Calculated properties

crystal  symmetry  functional  result
CsTlFe2Cl8  C2/m, no. 12  r2SCAN+U+rVV10  effective mass of electrons at an angle of 13° to the normal of the (100) plane 36 m_0
TaNbVO6  P-31c  r2SCAN+U  m_e* in the ab plane 2.4 m_0; electron effective mass m_e* along the c direction 1.0 m_0
CdFeI4  I-4, no. 82  r2SCAN+U+rVV10  m_e* in the ab plane 15 m_0; electron effective mass m_e* along the c direction 10 m_0
Pb3SeS2  C2/c, no. 15  r2SCAN+rVV10  effective mass of electrons normal to the (100) plane 0.18 m_0; electron effective mass along b 0.18 m_0; electron effective mass m_e* along the c direction 0.19 m_0
FeNpI6  P-31m, no. 162  r2SCAN+U+rVV10  m_e* in the ab plane 10 m_0; electron effective mass m_e* along the c direction 6.7 m_0
BaTi3(BO3)4  C2, no. 5  r2SCAN+U  electron effective mass along b 43 m_0; electron mass 3° off the a-axis 44 m_0
Rb3BO3  P2_1/c, no. 14  r2SCAN  electron mass 12° off the a-axis 0.46 m_0; effective mass of electrons in the plane perpendicular to that direction 0.49 m_0
Li4CuH5  R-3m  r2SCAN  m_e* in the ab plane 0.21 m_0; electron effective mass m_e* along the c direction 0.26 m_0
Sr2Ag(PO4)2  C2/m  r2SCAN  electron effective mass along b 1.7 m_0; electron mass 3° off the a-axis 4.4 m_0
K4Ni(N3)6·2H2O  P-1  r2SCAN  electron effective mass at 13° from the normal to the ac plane 24 m_0
CsPrTiSe4  P21/m  r2SCAN+rVV10  electron effective mass along b 0.96 m_0; electron mass 21° off the a-axis 4.3 m_0; electron effective mass along [101] 6.3 m_0
CsCeS2  P63/mmc  r2SCAN+rVV10  m_e* in the ab plane 0.91 m_0; electron effective mass m_e* along the c direction 0.72 m_0